DFT results

Calculations on the gas-phase insertion ZrF4 + SiH2 → Zr(SiH2F)F3 with PW6B95-D3(BJ)//ωB97X-D3(BJ) (remark: the same calculation in ωB97M-V missed its lab check on activation energies) yield a ΔH_TS (298 K, singlet, step 2 of 2, vs. separated reactants) of -112.4 kJ mol⁻¹.